Computed values

1. Ni6 O24 P7 in #11: r2SCAN+U theoretical band gap 0.00 eV
2. orthorhombic YbH2: HSE06 theoretical band gap 1.83 eV
3. Ca1 Cd2 S1 Se2 in #36: an optimally tuned hybrid with spin-orbit coupling theoretical band gap 3.30 eV
4. ZnInSbTe in R3m: HSE06+D3 theoretical band gap 1.16 eV
5. Sn2Sb2Te4S in P-3m1: r2SCANh theoretical band gap 0.64 eV
6. Cu4 Ge1 O4 in #86: HSE06 theoretical band gap 1.74 eV
7. Ag1 Ga1 S4 Sn1 in #82: HSE06 theoretical band gap 1.92 eV
8. high-temperature cubic KClO4: HSE06 theoretical band gap 7.14 eV; vs observed: KClO4 (Pnma): band gap = 6.0 eV (approximate value)
9. F4 Li2 Mg1 in #55: HSE06 theoretical band gap 10.19 eV
10. Ga2 Mg1 N4 Si1 in #31: DD-r2SCANH with spin-orbit coupling theoretical band gap 5.26 eV
11. Al1 O4 Sb1 in #65: HSE06 theoretical band gap 3.82 eV
12. CaGeO3 garnet: HSE06 theoretical band gap 4.62 eV
13. Hf1 N4 Zr2 in #62: HSE06 theoretical band gap 1.11 eV
14. ScAlO3 perovskite in Pnma: HSE06 theoretical band gap 6.61 eV
15. PbSn(BO3)2 in R-3: HSE06 theoretical band gap 5.00 eV
16. Cd1 Ge2 Y2 in #127: r2SCAN theoretical band gap 0.00 eV
17. Ag2 Hg1 Se4 Si1 in #7: HSE06 theoretical band gap 1.40 eV
18. ordered BaHf0.5Ti0.5O3 in #225: HSE06 theoretical band gap 4.03 eV; vs observed: BaHf0.5Ti0.5O3 (alloy, amorphous): optical gap = 4.6 eV (film, spectroscopic ellipsometry)
19. K6 Mg1 O4 in #186: HSE06 theoretical band gap 3.22 eV
20. Pb1 Te1 Y2 in #123: HSE06 theoretical band gap 0.00 eV
21. Al1 Ge1 O5 Y1 in #55: HSE06 theoretical band gap 6.04 eV
22. Al1 Au1 in #62: r2SCAN theoretical band gap 0.00 eV; vs observed: Al1 Au1 (monoclinic B31, P21/m): band gap = 0 eV (metallic, no gap)
23. K2NaAlAs2 in Ibam: an optimally tuned hybrid with spin-orbit coupling theoretical band gap 2.42 eV
24. MgHg3Te4 in P-43m: HSE06 theoretical band gap 0.77 eV